SCAN run on CdP₄ (cadmium tetraphosphide) (space group No. 14) finished: calculated band gap Eg = 0.7 eV; vs expt.: band gap 1.15 eV (monoclinic, polycrystal, thermal gap from electrical measurements, resistivity and Hall constant)